First-principles data

With r2SCAN, we obtain for Zr4AgGa (I422) a formation enthalpy of -0.24 eV per atom.

Calculations on K4ZnNiSe4 (C2/m) with r2SCAN yield a formation enthalpy of -0.99 eV per atom.

With RPA@r2SCAN, we obtain for MgPtCuIn (F-43m) a formation enthalpy of -0.46 eV per atom.

With r2SCAN, we obtain for LaCu2BiO2Te2 (P4mm) a formation enthalpy of -1.33 eV per atom.

With r2SCAN, we obtain for ordered Hg0.8Cd0.2S (R3m) a formation enthalpy of -0.35 eV per atom.

Calculations on ordered Si0.5Ge0.5S2 (I41/a) with rVV10 yield a formation enthalpy of -0.56 eV per atom.

With HSE06, we obtain for Sc2As (P4/nmm) a formation enthalpy of -1.11 eV per atom.

Calculations on ordered In0.75Ga0.25As0.25Sb0.75 (Pm) with r2SCAN+D3(BJ)-ATM yield a formation enthalpy of -0.22 eV per atom.

With r2SCAN, we obtain for BiTaO4 (I41/a) a formation enthalpy of -2.36 eV per atom.

With WC, we obtain for TiO2 (I4/mmm) (remark: doubtful: it includes the strain energy of another functional's geometry) a formation enthalpy of -3.11 eV per atom. Experimentally, TiO2 (phase not stated) has a formation enthalpy of -944.7 kJ/mol (298 K).

With AM05, we obtain for ordered Al2Se1.5S1.5 (P1) a formation enthalpy of -0.87 eV per atom.

Calculations on CaMg3Sc2Ag6 (I4mm) with GAM yield a formation enthalpy of -0.08 eV per atom.